compound  space group  functional  result
CuPd9Ta2  P4/mmm, tetragonal  r²SCAN  Ta–Pd nearest-neighbor distance 2.66 Å; shortest Pd–Pd distance 2.74 Å; Pd–Cu nearest-neighbor distance 2.77 Å
PtTa2Se4S2  C2/m, monoclinic  r2SCAN+rVV10  Pt–Se nearest-neighbor distance 2.45 Å; Ta–S nearest-neighbor distance 2.49 Å
CrWTa4  P4/mmm, tetragonal  r²SCAN  Ta–Cr nearest-neighbor distance 2.71 Å; Ta–W nearest-neighbor distance 2.77 Å
CsRb(BH4)2  P-3m1  r²SCAN  B–H nearest-neighbor distance 1.22 Å; Cs–H nearest-neighbor distance 2.97 Å; Rb–H nearest-neighbor distance 2.98 Å
Sc3HfIr4  I4/mmm  r²SCAN  Hf–Ir nearest-neighbor distance 2.79 Å; Sc–Ir nearest-neighbor distance 2.79 Å
C10H9FN2O4  P-1, triclinic  r2SCAN+rVV10  C–H nearest-neighbor distance 1.08 Å; C–O nearest-neighbor distance 1.22 Å; O–N nearest-neighbor distance 1.23 Å; C–F nearest-neighbor distance 1.34 Å; shortest C–C distance 1.38 Å; C–N nearest-neighbor distance 1.38 Å
CoCu3K2F12  P-1, triclinic  r2SCAN+U  Co–F nearest-neighbor distance 1.79 Å; Cu–F nearest-neighbor distance 1.87 Å; K–F nearest-neighbor distance 2.56 Å
Ni4Ti11  P42/mnm, tetragonal  r²SCAN  shortest Ti–Ti distance 2.38 Å; Ti–Ni nearest-neighbor distance 2.49 Å
Bi2LaBaSe6  P21/c, monoclinic  r2SCAN+rVV10  shortest Se–Se distance 2.44 Å; Bi–Se nearest-neighbor distance 2.72 Å; La–Se nearest-neighbor distance 3.04 Å; Ba–Se nearest-neighbor distance 3.24 Å
SnPdNb6  Cmmm, orthorhombic  r²SCAN  Nb–Pd nearest-neighbor distance 2.80 Å; shortest Nb–Nb distance 2.84 Å; Nb–Sn nearest-neighbor distance 2.86 Å
V2TaCeO6  R3, rhombohedral  r2SCAN+U  Ta–O nearest-neighbor distance 1.95 Å; V–O nearest-neighbor distance 2.08 Å; Ce–O nearest-neighbor distance 2.29 Å
Al3Er2Si2  C2/m, monoclinic  r²SCAN  shortest Si–Si distance 2.36 Å; Al–Si nearest-neighbor distance 2.59 Å; Er–Si nearest-neighbor distance 2.85 Å
Ag3PuF8  C2/m  r2SCAN+U  Ag–F nearest-neighbor distance 2.19 Å; Pu–F nearest-neighbor distance 2.22 Å
CsKNp2O7  P4/mmm  r2SCAN+U  Np–O nearest-neighbor distance 1.85 Å; K–O nearest-neighbor distance 2.91 Å; Cs–O nearest-neighbor distance 3.32 Å
C17H16Cl2FePdS2  P-1, triclinic  r2SCAN+rVV10  C–H nearest-neighbor distance 1.08 Å; shortest C–C distance 1.39 Å; C–S nearest-neighbor distance 1.76 Å; Fe–C nearest-neighbor distance 2.01 Å; Pd–S nearest-neighbor distance 2.30 Å; Pd–Cl nearest-neighbor distance 2.31 Å
SnMn2Rb3F9  P-3m1, trigonal  r2SCAN+U  Mn–F nearest-neighbor distance 2.10 Å; Sn–F nearest-neighbor distance 2.34 Å; Rb–F nearest-neighbor distance 3.06 Å
TiYAsO  P4/nmm, tetragonal  r²SCAN  Y–O nearest-neighbor distance 2.26 Å; Ti–As nearest-neighbor distance 2.55 Å
AlCs3Ge2O7  C2/c, monoclinic  r²SCAN  Ge–O nearest-neighbor distance 1.71 Å; Al–O nearest-neighbor distance 1.75 Å; Cs–O nearest-neighbor distance 2.92 Å
ZnIn2Ga3  Cm  r²SCAN  Zn–Ga nearest-neighbor distance 2.58 Å; shortest Ga–Ga distance 2.65 Å; Zn–In nearest-neighbor distance 2.85 Å; In–Ga nearest-neighbor distance 2.87 Å
Sn2RhY6  P-62m, hexagonal  r²SCAN  Y–Rh nearest-neighbor distance 2.88 Å; Y–Sn nearest-neighbor distance 3.25 Å
W4YO12  Fmmm, orthorhombic  r2SCAN+U  W–O nearest-neighbor distance 1.90 Å; Y–O nearest-neighbor distance 2.39 Å
Ir5RhSc6  Cmmm, orthorhombic  r²SCAN  Sc–Ir nearest-neighbor distance 2.78 Å; Sc–Rh nearest-neighbor distance 2.78 Å
Zn5Mo4  I4/mmm, tetragonal  r²SCAN  shortest Zn–Zn distance 2.63 Å; Mo–Zn nearest-neighbor distance 2.67 Å
LiU2O6  Pnn2  r2SCAN+U  Li–O nearest-neighbor distance 2.06 Å; U–O nearest-neighbor distance 2.07 Å